Formula & Case & Functional & Remark & Result \\
\hline
Ge_Si in RhSi(011) (MnP type, Si termination, depth 4.2 Å) & shortest axis b, longest axis c & RPBE on rescaled rev-vdW-DF2 geometries & the same calculation in rev-vdW-DF2 missed its lab check on pure metals & substitution energy of Ge for Si relative to bulk Ge and bulk Si 0.68 eV \\
Ni in place of one Al atom 4.7 Å below the Al-terminated θ-CuAl2(001) surface & - & rev-vdW-DF2 & this method missed its lab check on pure metals & E$_f$(Ni_Al) referenced to solid Al and FM bulk Ni -0.03 eV \\